{"formula": "an isolated pair of neutral Fe and Sn atoms", "case": "lowest electronic state found, the interaction energy over the bare nuclei's repulsion", "xc": "scalar-relativistic r2SCAN", "remark": "not checked against measurements", "φ(r = 2.2 Å)": -0.000211}
{"formula": "Ru(acac)3 adsorbed on Si-precovered Ru(0001) (12.6 Si/nm²)", "case": "1.59 nm² cell, acac: acetylacetonate", "xc": "r2SCAN+rVV10//rev-vdW-DF2", "remark": "the same calculation in rev-vdW-DF2 missed its lab check on clean surfaces; the surface itself rearranges; an adsorbed state may be short-lived; the layer has a lower arrangement that the search missed; the search may have missed a lower arrangement of the layer; it binds differently on the clean surface", "coverage-induced change in adsorption energy from the clean surface (positive if weaker) [eV]": 2.81}